Dissolved Pt in TiSi2 (Cmcm) (rich limits set by the pure elements or spontaneous vacancies, ignoring other compounds) was studied in PBEsol on r2SCAN geometries (remark: the same calculation in r2SCAN missed its lab check), where its activation energy for Ti-vacancy-mediated diffusion at equilibrium under Ti-rich conditions, referenced to the most stable site equals 11.08 eV, its Ti-rich equilibrium activation enthalpy of diffusion via V_Si, with its most stable site as the zero of energy equals 1.65 eV, its Si-rich equilibrium activation enthalpy of diffusion via V_Ti, with its most stable site as the zero of energy equals 6.04 eV and its activation energy for Si-vacancy-mediated diffusion at equilibrium under Si-rich conditions, referenced to the most stable site equals 2.66 eV.
The carbon-carbon pair (C(N)–C(N)) in aluminum nitride (AlN) (charge -1, spin 1/2, about Cs symmetry, nucleus: Al with 3 N at 1.90 to 1.91 Å and 1 C at 1.96 Å, 4.71 Å from the atom with the most spin) was studied in PBEsol on HSE06 geometries, where its local spin population from Voronoi analysis equals 0.047 electrons.